Computed values

## GaAl2N3 (Cc, no. 9), N antisite on the Ga site (N_{Ga})
r²SCAN with HSE06 band edges results
(+/2+) level relative to the valence band maximum: 1.14 eV
(+/2+) level's depth below the conduction band minimum: 3.43 eV
(0/+) level relative to the valence band maximum: 2.17 eV
(0/+) level's depth below the conduction band minimum: 2.39 eV
(-/0) level relative to the valence band maximum: 2.53 eV
(-/0) level's depth below the conduction band minimum: 2.04 eV

## baddeleyite-type TiO2 (P21/c), interstitial O
HSE06 hybrid DFT results
(+/2+) level relative to the valence band maximum: 1.02 eV
(+/2+) level's depth below the conduction band minimum: 2.82 eV
(0/+) level relative to the valence band maximum: 1.24 eV
(0/+) level's depth below the conduction band minimum: 2.59 eV
(2-/0) level relative to the valence band maximum: 2.33 eV
(2-/0) level's depth below the conduction band minimum: 1.51 eV

## 4H-silicon carbide, vacancy on the C sublattice neighboring Cl substituting for C (V_{C}–Cl_{C})
HSE06 hybrid DFT results
remark: Cl_C–v_C(+1) has rearranged away from the named sites
(+/2+) level relative to the valence band maximum: 1.34 eV
(+/2+) level's depth below the conduction band minimum: 1.80 eV

## BaY4Si5O17 (P21/m, no. 11), vacancy on the Ba sublattice (V_{Ba})
HSE06 hybrid DFT results
remark: further charges may be stable
(+/2+) level relative to the valence band maximum: 1.05 eV
(+/2+) level's depth below the conduction band minimum: 5.59 eV
(2-/+) level relative to the valence band maximum: 1.26 eV
(2-/+) level's depth below the conduction band minimum: 5.38 eV

## HfSiO4 (hafnium silicate) (I41/amd, no. 141), vacancy on the O sublattice (V_{O})
r2SCAN meta-GGA results
remark: some electrons of v_O(-3) may be the host's own
(3-/2-) level relative to the valence band maximum: 5.77 eV

## ZnInAlO4 (Cmcm), Al vacancy
HSE06 hybrid DFT results
(3-/2-) level relative to the valence band maximum: 1.74 eV
(3-/2-) level's depth below the conduction band minimum: 1.59 eV

## o-hafnium oxide (Pca21, no. 29), Ti substituting for Hf neighboring Al substituting for Hf (Ti_{Hf}–Al_{Hf})
r2SCAN meta-GGA results
remark: the host may rearrange around Al_Hf–Ti_Hf(+1)
(0/+) level relative to the valence band maximum: 0.01 eV

## Sr2CaP2 (Ibam, no. 72), C substituting for P (C_{P})
r²SCAN+rVV10 with HSE06 band edges results
(0/2+) level relative to the valence band maximum: 0.37 eV
(0/2+) level's depth below the conduction band minimum: 1.59 eV
(-/0) level relative to the valence band maximum: 1.02 eV
(-/0) level's depth below the conduction band minimum: 0.94 eV